First-principles data

When a neutral Ti-site vacancy (V_Ti) in TiMo₂Si₂C₅ (R3m) (40-atom simulation cell, with respect to the elemental phases) is calculated with PET-OMat-S (machine-learned potential), the formation energy E_f is 4.60 eV.
We ran r2SCAN on a neutral Cr-site vacancy (v_Cr) in V₂CrCo (P4/mmm) (32-atom simulation cell, with respect to the elemental phases) (remark: doubtful) and found that its formation energy E_f is 2.21 eV.
We ran LDA on a neutral N interstitial (Nᵢ) in CaCu₄In (F4̄3m) (24-atom simulation cell, with respect to the elemental phases) (remark: doubtful: it includes the strain energy of another functional's geometry) and found that its formation energy E_f is 0.24 eV.
We ran PBEsol on a neutral Cu-site vacancy (V_Cu) in CuTiGe (P6₃mc) (36-atom simulation cell, with respect to the elemental phases) and found that its formation energy E_f is 0.42 eV.
When a neutral Si-on-Pd antisite in CaPd2SiP (I4mm) (25-atom cell, from the pure elements) is calculated with TM (remark: doubtful: it includes the strain energy of another functional's geometry), the formation energy E_f is 1.42 eV.
We ran vdW-DF2 on a neutral Mg-site vacancy (V_Mg) in BaMg₂S₃ (Immm) (30-atom simulation cell, with respect to the elemental phases) and found that its formation energy E_f is 5.09 eV.
We ran r2SCAN on a neutral O interstitial (Oᵢ) in Sr₈BiSb₅ (I4̄) (28-atom simulation cell, with respect to the elemental phases) (remark: doubtful: a reported test of magnetic order or of stability may not show what is said of it) and found that its formation energy E_f is -2.88 eV.
We ran HSE06 on a neutral Mg-site vacancy (V_Mg) (site 2 of 3) in Mg₅Pd (P4/mmm) (supercell of 24 atoms, under palladium-rich conditions) (remark: doubtful: it includes the strain energy of another functional's geometry) and found that its formation energy E_f is 1.24 eV.
When a neutral W-site vacancy (V_W) in WPt₆Ag (P4/mmm) (32-atom simulation cell, with respect to the elemental phases) is calculated with HSE06 (remark: doubtful: it includes the strain energy of another functional's geometry), the formation energy E_f is 2.35 eV.
We ran PET-OMat-S (machine-learned potential) on a neutral Zr-on-Pd antisite defect (Zr_Pd) (site 1 of 5) in ZrTi₃Pd₁₂ (P4/mmm) (32-atom simulation cell, with respect to the elemental phases) and found that its formation energy E_f is 1.99 eV.
When a neutral H interstitial (Hᵢ) in AlB₆N₇ (C2) (56-atom simulation cell, with respect to the elemental phases) is calculated with r2SCAN (remark: doubtful: the cell isn't fully relaxed), the formation energy E_f is 4.20 eV.
We ran PET-OMat-S (machine-learned potential) on a neutral Hf-site vacancy (V_Hf) in HfTa₃Si₂ (Fmm2) (36-atom simulation cell, with respect to the elemental phases) and found that its formation energy E_f is 3.31 eV.
We ran vdW-DF3-opt1 on a neutral Ti-on-Nb antisite (site 2 of 3) in Zr2TiNb3N6 (P3m1) (48-atom cell, from the pure elements) (remark: doubtful: it includes the strain energy of another functional's geometry) and found that its formation energy E_f is -0.80 eV.
When a neutral Rh-site vacancy (V_Rh) in Hf₃Rh₂CuGaAl₂ (Cm) (27-atom simulation cell, with respect to the elemental phases) is calculated with PBEsol, the formation energy E_f is 2.77 eV.
We ran HSE06+D3(BJ) on a neutral S-site vacancy (V_S) (site 3 of 4) in TiMo₂NbS₈ (Imm2) (24-atom simulation cell, with respect to the elemental phases) (remark: doubtful: it includes the strain energy of another functional's geometry) and found that its formation energy E_f is 4.11 eV.
When a neutral Cs-site vacancy (V_Cs) in CsNa₂H₃ (Immm) (30-atom simulation cell, with respect to the elemental phases) is calculated with PBEsol, the formation energy E_f is 2.84 eV.
When a neutral Ag-site vacancy (V_Ag) (site 2 of 3) in Pd₃Ag₂Al (C2/m) (36-atom simulation cell, with respect to the elemental phases) is calculated with PBEsol, the formation energy E_f is 0.65 eV.
When a neutral H interstitial (Hᵢ) in uranium boron carbide (Cmcm) (24-atom simulation cell, with respect to the elemental phases) is calculated with PET-MAD-S 1.6 (machine-learned potential), the formation energy E_f is 0.53 eV.
When a neutral Ni vacancy (next to 12 Ni) in TaNi7 (Fm-3m) (32-atom cell, Ta-rich) is calculated with PBEsol, the formation energy E_f is 1.75 eV.
When a neutral Si-on-Ga antisite in PtGaSi (P4/nmm) (24-atom cell, from the pure elements) is calculated with r2SCAN+rVV10+SOC, the formation energy E_f is 0.22 eV.
We ran r2SCAN on a neutral Co-on-Ga antisite defect (Co_Ga) (8-fold site) in Co₄Ga₃Sn (R3̄m) (32-atom simulation cell, with respect to the elemental phases) and found that its formation energy E_f is 0.36 eV.
We ran PET-OMat-S (machine-learned potential) on a neutral Zn-site vacancy (V_Zn) (site 2 of 4) in Mg₃IrZn₈ (Cm) (36-atom simulation cell, with respect to the elemental phases) and found that its formation energy E_f is 0.70 eV.
We ran PBEsol on a neutral N-on-Si antisite defect (N_Si) in Ti₄AlSiN₂ (P6̄m2) (32-atom simulation cell, with respect to the elemental phases) and found that its formation energy E_f is 1.41 eV.
When a neutral N-site vacancy (V_N) in Mn₂RuZnN (P4/mmm) (40-atom simulation cell, with respect to the elemental phases) is calculated with PBEsol, the formation energy E_f is 1.27 eV.